Computed values

F⁻-induced scission of the Hf–O bond of HfF3-OSi(OH)3 (a model cluster for Hf silicate) in water, 3 additional explicit waters, etchant concentration 1 mol/L, via initial coordination of the entering group to the metal | r2SCAN-D4/SMD//B3LYP-D4 (remark: this method missed its lab check; includes the metal's uptake of water; the metal may hold too few waters; forms with a further bridge, which can be much lower, were left out) | relative Gibbs energy of TS3 (Hf-O scission, 25 °C, separated reactants = 0): -72.5 kJ/mol
wurtzite AlN in P63mc, Y on Al's site next to a vacancy of Al, charge -2, spin 1/2, about Cs symmetry, nucleus: Al with 5 N at 1.86 to 2.23 Å, 1.86 Å from the atom with the most spin | PBEsol on HSE06 geometries | ²⁷Al nuclear quadrupole coupling constant (NQCC): 9.04 MHz | Voronoi atomic spin population ρ: -0.006 electrons
CH2C(CH2)N* → CH2CN* + CH2* on Hf/N-terminated HfN(100) | r2SCAN+rVV10//rev-vdW-DF2 (remark: the same calculation in rev-vdW-DF2 missed its lab check) | intrinsic activation energy of the surface step, from the adsorbed reactant: 1.51 eV
m-hafnium oxide, defect pair of substitutional yttrium on the hafnium site and substitutional lutetium on the hafnium site, q = 0 | DFT-r2SCAN (remark: such values missed their lab check) | initial-state ΔBE(O 1s) w.r.t. perfect crystal (one atom at r = 3.1 Å from defect center, 3rd highest value of 3 site types at this r): -0.25 eV | O 1s BE shift vs. defect-free bulk in the initial-state approximation (single atom 3.1 Å from the defect centre, 2nd highest in value of 3 environments at this distance): -0.11 eV | initial-state ΔEB(O 1s), defective minus perfect crystal, for a single atom 3.1 Å from the defect centre (highest signed value of 3 site types there): 2.78 eV | defect-induced change in the 1s binding energy of one oxygen atom 3.2 Å from the center of the defect (initial-state model, relative to the perfect crystal): -0.18 eV | oxygen 1s initial-state core-level shift (CLS) in binding energy with respect to the pristine crystal, for the one atom with the lower value among 2 inequivalent types 3.9 Å from the center of the defect: -0.11 eV | O 1s BE(defective) − BE(pristine), initial state only, single atom, higher-valued of 2 kinds of site at 3.9 Å from the defect centre: 0.05 eV
GaN(10-10) with one F atop each top-layer Ga and one H atop each top-layer N, after 2.0 HF/nm² uptake, 0.99 nm² surface cell | rev-vdW-DF2//r2SCAN+rVV10 | shift of the vacuum level from the unmodified surface, relative to the potential deep in the slab: 0.14 eV
monoclinic ZrO2 in P21/c, Cl on O's site next to Mg on Zr's site, charge -2, spin 1/2, on the O site with 3 Zr at a mean 2.09 Å, about C1 symmetry, nucleus: Zr with 7 O at 2.07 to 2.27 Å, 3.18 Å from the atom with the most spin | r2SCAN on HSE06 geometries (remark: hardly checked against measurements for such a metal; much of the isotropic part may be the PAW potential's error; the isotropic part is numerically unsure by about 3 MHz; the orbital term is left out, and may be large; the isotropic part lacks core polarization; in a test radical the isotropic part was over 25% off the all-electron value) | ⁹¹Zr isotropic hyperfine coupling constant: 28.4 MHz
the reaction Ir(C2H4)2(acac)* → Ir(C2H4)2* + acac* on Ir(111) precovered with 7.4 O per nm², 1.61 nm² cell, acac: acetylacetonate | harmonic transition-state theory on RPBE//rev-vdW-DF2 (remark: may be too fast, as any rise to the separated fragments isn't counted) | log10 of the unblocked reaction probability per gas-surface encounter at 300 °C (no blocking by the layer): -26.3
SiO2 on Si0.75Ge0.25(001) strained to Si, Si dangling bond (backed by two Si and one Ge, a model of the Pb1 centre) near the interface, 1.0 Å into the Si0.75Ge0.25 from interface 1, total charge 0, reaction: Si• + H2S → Si-SH + H | r2SCAN+rVV10 + transition-state theory with a kT/h prefactor (remark: one path at one site in one model; an end point may not be fully relaxed; not checked against measurements) | lg(kf/s⁻¹), ZPE-corrected, at 125 °C: -6.2 | lg(kf/s⁻¹), ZPE-corrected, at 400 °C: 1.8
TaSi2 in P6222, free-standing 1.07 nm diameter [2-1-10] nanowire, 30 atoms per repeat, as Ta10Si20 | PBEsol + non-self-consistent spin-orbit coupling on rescaled r2SCAN geometries (remark: partly reconstructed from the ideal cut; functionals differ widely on its moments) | g(EF), electronic density of states per atom at the Fermi level: 0.666 states/(eV atom)
Si–O bond cleavage in SiF3-OSi(OH)3 (a cluster model of SiO2) by OH⁻ in aqueous solution, 1 extra explicit H2O, 1 M etchant, associative mechanism | r2SCAN-D4/SMD//B3LYP-D4 (remark: this method missed its lab check; with so few waters the barrier may be far off) | effective activation Gibbs energy at 25 °C (maximum rise above the lowest preceding minimum, reactants included): 81.8 kJ/mol | log10 k (Eyring, per bond, k in s⁻¹, 25 °C, 1 M etchant): -1.5
amorphous 1:3:6 indium-gallium-zinc oxide, O atom (bonded to 2 Ga and 2 Zn; 3.15 Å from the defect) at an O vacancy with one H 2.9 Å away (charge -1; as H on metal; the missing O was bonded to 1 Ga and 2 Zn; the metals nearest to the vacant site are Ga at 1.5 Å, Zn at 1.7 Å, Zn at 1.8 Å, Zn at 2.7 Å and Ga at 3.3 Å) | DFT-r2SCAN (remark: such values missed their lab check; a learned potential made the glass; metals trap two of the electrons, and in HSE06 such forms are almost never as stable as charge +1) | ¹⁷O quadrupolar coupling constant C_Q: 2.90 MHz | EFG asymmetry parameter η: 0.53
gas-phase dissociation InCl2(hmds) → InCl(hmds) + Cl, hmds: bis(trimethylsilyl)amido | ωB97M-V//ωB97X-D3(BJ) (remark: not checked against measurements) | BDE at 0 K: 3.91 eV